First-principles data

Formula  Space group  Functional  Formation energy [eV per atom]
Cs2BiPb3  R-3m  PBEsol  -0.23